Calculated properties

C$_{20}$H$_{10}$N$_2$ [P-1], 6 GPa | PET-OMAD-S+D3(BJ) (machine-learned potential) | softest optical mode frequency at q = 0 (negative if unstable): 66.99 cm^-1